1. fcc Cu(100)/tetragonal CaMoO4(001): r²SCAN+rVV10 with HSE06 band edges (remark: this method failed a lab check: a barrier's change between two metals on one substrate) electron barrier 0.405 eV, hole barrier 4.41 eV
2. HfSiO4(100) covered by Mo(110): r²SCAN+rVV10 with HSE06 band edges electron barrier 2.53 eV
3. hexagonal ZrNi3(0001)/cubic CdSe(111)A: r²SCAN+rVV10 with HSE06 band edges (remark: this method failed a lab check: a barrier's change between two metals on one substrate) electron barrier 0.226 eV, hole barrier 1.16 eV
4. δ-Ni2Si(100)/orthorhombic BaSi2O5(100): r²SCAN+rVV10 with HSE06 band edges (remark: this method failed a lab check: a barrier's change between two metals on one substrate) electron barrier 2.65 eV, hole barrier 4.03 eV
5. Pm-3m ScRh3(111) on I4122 CdAs2(100): r²SCAN+rVV10 with HSE06 band edges (remark: this method failed a lab check: a barrier's change between two metals on one substrate) electron barrier 0.0869 eV, hole barrier 0.822 eV
6. 1L-α-In2Se3 (octahedral In down) contacted by HfSiS: r²SCAN+rVV10 with HSE06 band edges (remark: this method failed a lab check: a barrier's change between two contacts, against spectra) electron barrier -0.203 eV, hole barrier 1.74 eV
7. cubic Co2MnSi(111)/trigonal La2O2S(0001): r²SCAN+rVV10 with HSE06 band edges (remark: this method failed a lab check: a barrier's change between two metals on one substrate) electron barrier 1.21 eV, hole barrier 2.87 eV
8. body-centered tetragonal In(001)/tetragonal Zr3GeO8(001): r²SCAN+rVV10 with HSE06 band edges (remark: this method failed a lab check: a barrier's change between two metals on one substrate) electron barrier 1.21 eV, hole barrier 4.51 eV
9. Pm-3m LuMg(110) on I-42d SiO2(110): r²SCAN+rVV10 with HSE06 band edges (remark: this method failed a lab check: a barrier's change between two metals on one substrate) electron barrier 2.36 eV, hole barrier 5.47 eV
10. tetragonal Mn2Au(001)/cubic MgSe2(100): r²SCAN+rVV10 with HSE06 band edges (remark: this method failed a lab check: a barrier's change between two metals on one substrate) electron barrier 1.94 eV, hole barrier 0.730 eV
11. Na(110) on LaAlO3(11−20) (rhombohedral perovskite structure): r²SCAN+rVV10 with HSE06 band edges electron barrier 0.668 eV
12. P63/mmc NiSb(0001) on Fddd RuGa2(001): r²SCAN+rVV10 with HSE06 band edges (remark: this method failed a lab check: a barrier's change between two metals on one substrate) electron barrier 0.861 eV, hole barrier -0.272 eV
13. hexagonal AuSn(0001)/monoclinic Sb2AsS2(20-1): r²SCAN+rVV10 with HSE06 band edges (remark: this method failed a lab check: a barrier's change between two metals on one substrate) electron barrier 0.368 eV, hole barrier 0.238 eV
14. tetragonal Y2BiO2(001)/monoclinic InGa3N4(010) [wurtzite (11-20)]: r²SCAN+rVV10 with HSE06 band edges (remark: this method failed a lab check: a barrier's change between two metals on one substrate) electron barrier 0.470 eV, hole barrier 1.72 eV
15. hexagonal TaS2(0001)/orthorhombic LaYO3(100): r²SCAN+rVV10 with HSE06 band edges (remark: this method failed a lab check: a barrier's change between two metals on one substrate) electron barrier 3.92 eV, hole barrier 2.43 eV
16. R-3m PtCoO2(0001) on Fd-3m Ca2Nb2O7(110): r²SCAN+rVV10 with HSE06 band edges (remark: this method failed a lab check: a barrier's change between two metals on one substrate) electron barrier 1.09 eV, hole barrier 1.84 eV
17. Cmcm ScSi(001) on P4/mmm Ca3BN3(110): r²SCAN+rVV10 with HSE06 band edges (remark: this method failed a lab check: a barrier's change between two metals on one substrate) electron barrier -0.164 eV, hole barrier 1.46 eV
18. α-Ta(110)/β-Mg2V2O7(001): r²SCAN+rVV10 with HSE06 band edges (remark: this method failed a lab check: a barrier's change between two metals on one substrate) electron barrier 0.338 eV, hole barrier 3.88 eV
19. face-centered cubic Ag(111)/rhombohedral RbNdO2(10-14): r²SCAN+rVV10 with HSE06 band edges (remark: this method failed a lab check: a barrier's change between two metals on one substrate; 4f levels left out) electron barrier 2.30 eV, hole barrier 2.48 eV
20. amorphous La0.6Si0.4O1.46N0.16 on GaN: r²SCAN with hybrid band edges (remark: a learned potential made the glass; this method failed a lab check: barrier for electrons) electron barrier 2.17 eV
21. hexagonal Sc5Si3(10-10)/cubic Sc2O3(110): r²SCAN+rVV10 with HSE06 band edges (remark: this method failed a lab check: a barrier's change between two metals on one substrate) electron barrier 1.04 eV, hole barrier 4.64 eV
22. trigonal SiTe2(10-10)/zinc-blende ZnTe(110): r²SCAN+rVV10 with HSE06 band edges (remark: this method failed a lab check: a barrier's change between two metals on one substrate) electron barrier 1.62 eV, hole barrier 0.412 eV
23. rock-salt PaAs(100)/zinc-blende BeTe(110), coincidence cell 2: r²SCAN+rVV10 with HSE06 band edges (remark: this method failed a lab check: a barrier's change between two metals on one substrate) electron barrier 1.14 eV, hole barrier 1.24 eV
24. α-MoGe2(101)/monoclinic Ta2O5(110): r²SCAN+rVV10 with HSE06 band edges (remark: this method failed a lab check: a barrier's change between two metals on one substrate) electron barrier 1.33 eV, hole barrier 3.35 eV